First-principles data

| compound | space group | case | functional | remark | result |
|---|---|---|---|---|---|
| FeB-type CuLa(1 0 1) | - | - | the study of adsorption in HSE06 (starting from r2SCAN's structures) | - | adsorption energy E_ads of H at the HSE06 level -0.683 eV |
| Tl2PbZrSe4 | C2/c | - | r2SCAN+rVV10 | - | magnetic moment 0.00 μB/atom |
| monoclinic La₃AgSn₃ intermetallic | C2/m | - | r2SCAN | - | formation energy per atom -0.81 eV/atom |
| trigonal AgHoSTe | P3m1 | - | r2SCAN+rVV10 | 4f levels left out | computed E_gap 1.61 eV |
| calcite-type BInO₃ | R3̄c | neutral O-site vacancy | r2SCAN with the RPA's correction | - | formation energy of a neutral O vacancy including the random phase approximation correction 6.10 eV |
| tetragonal potassium aluminum oxide KAlO₂ | I4̄2d | - | HSE06 | - | computed E_gap 5.90 eV |
| V3GaN | Cmcm | (130) surface | r2SCAN | on (130), next to Ga and V | dissociative chemisorption energy of H₂ with fragments on neighbouring sites at the r²SCAN level -1.18 eV |
| hexagonal CaNi₃Al₂ intermetallic | P6/mmm | - | r2SCAN+rVV10 | - | volume 14.8 Å^3/atom |
| hexagonal strontium lanthanum platinum boride SrLaPt₈B₂(202̄1) | P6/mmm | - | r2SCAN | - | surface energy 1.59 J/m^2 |
| NiPtO2 | R-3m | - | r2SCAN+U | - | volumetric mass density 10.96 g/cm³; energy relative to competing phases 2 meV atom⁻¹; DOS at EF 0.35 per eV per atom |
| Y2WO6 | P2/c | - | HSE06 | - | computed min. direct gap 4.89 eV; computed E_gap with SO coupling 4.81 eV |
| B2 YCd | Pm-3m | - | r2SCAN | - | magnetic moment 0.00 μB/atom |
| tetragonal Ag₂S₄SiSr(1 0 0) | I4̄2m | - | r2SCAN | - | valence band maximum below the vacuum level 5.33 eV |
| rhombohedral ordered Hg₀.₂Cd₀.₈S(112̄0) | R3m | - | r2SCAN+rVV10 | - | electron affinity Eea calculated with a semilocal XC functional 5.15 eV; ionization potential (semilocal DFT) 6.07 eV |
| tetragonal calcium iron phosphide CaFe₂P₂ | I4/mmm | without spin polarization | r2SCAN+rVV10 | - | formation energy per atom -0.75 eV/atom |
| orthorhombic zirconium molybdenum nitride Zr₃MoN₆ | Cmc2₁ | - | r2SCAN | - | volumetric mass density 6.06 g/cm³; energy relative to competing phases 19 meV atom⁻¹; E_coh 6.52 eV/atom |
| monoclinic NTe₃Y₃ | P2₁/c | - | r2SCAN | - | formation energy per atom -1.77 eV/atom |
| triclinic strontium titanium nitride Sr₄TiN₄ | P1̄ | - | r2SCAN | - | formation energy per atom -1.15 eV/atom |
| Bi3AsSe3 | R3m | (11-20) surface | r2SCAN | - | surface energy 0.54 J/m^2 |
| rhombohedral I₂La₂Te | R3̄m | - | r2SCAN+rVV10 | - | volumetric mass density 5.68 g/cm³; energy relative to competing phases -5 meV atom⁻¹; E_coh 4.51 eV/atom; DOS at EF 0.50 per eV per atom |
| monoclinic lanthanum lutetium niobium oxide La₇LuNb₂₄O₇₂ | Cm | - | HSE06 | - | computed E_gap 3.30 eV |
| monoclinic Cs₃STe₂ | C2/m | - | r2SCAN+rVV10 | - | magnetic moment 0.00 μB/atom |
| hexagonal indium gallium nitride InGa₂N₃ | P6₃mc | - | DD-r2SCANH with spin-orbit coupling | - | offset of the lowest direct gap above the band gap computed with DD-r²SCANH 0.00 eV |
| rhombohedral magnesium platinum fluoride MgPtF₆ | R3̄ | - | r2SCAN | - | volume 12.2 Å^3/atom |
| monoclinic Co₂Ni₅ intermetallic | C2/c | - | r2SCAN+rVV10 | - | rigidity modulus 94 GPa; Young's modulus 248 GPa |
| triclinic ordered CuIn₀.₅Al₀.₅Se₀.₅S₁.₅ | P1 | - | r2SCAN | - | volumetric mass density 4.50 g/cm³; energy relative to competing phases 26 meV atom⁻¹; E_coh 3.90 eV/atom |
| orthorhombic ZrMoAl intermetallic | Amm2 | (1 0 0) face | RPA, on RPBE's structures | - | E_ads^RPA(CO) -2.00 eV |
| TbPtIn5 | P4/mmm | - | r2SCAN+rVV10 | - | B0 81 GPa |
| tetragonal Ga₂GeN₄Zn | I4̄2m | - | r2SCAN | - | volumetric mass density 6.07 g/cm³; energy relative to competing phases 6 meV atom⁻¹; E_coh 4.23 eV/atom |
| hexagonal Lu₃Hg₅Tl intermetallic | P6₃/mcm | - | r2SCAN | - | magnetic moment 0.00 μB/atom |
| cubic scandium tin oxide Sc₃SnO | Pm3̄m | - | r2SCAN+rVV10 | - | volume 17.2 Å^3/atom |
| hexagonal Ti₃₅Sn intermetallic | P6̄m2 | - | r2SCAN | - | volume 17.4 Å^3/atom |